First-principles data

When an In atom (bonded to 5 O; to 6 O without the defect; 2.23 Å from the defect) at an O vacancy (charge +2; the missing O was bonded to 3 In and 1 Zn; nearest metals In at 2.0 Å, Zn at 2.2 Å, In at 2.2 Å, In at 2.9 Å and Zn at 3.1 Å) in amorphous multicomponent oxide with In, Ga and Zn cations in a mole ratio of 10:1:1 is calculated with LAK on r2SCAN geometries (remark: such values missed their lab check, which had only other elements; a learned potential made the glass; includes a lasting rearrangement of the glass), the ¹¹⁵In C_Q is 117 MHz.

When an In atom (bonded to 5 O; 3.75 Å from the defect) at interstitial H (charge -1; as a hydroxyl; nearest metals In at 2.5 Å, In at 2.6 Å, In at 2.6 Å, In at 2.8 Å and In at 2.9 Å) in a-InZnO (In:Zn = 5:1) is calculated with r2SCAN (remark: such values missed their lab check, which had only other elements; a learned potential made the glass; it may ionize in a larger cell; metals trap two of the electrons, and in HSE06 such forms are almost never as stable as charge +1), the ¹¹⁵In C_Q is -234 MHz and the ηQ is 0.84.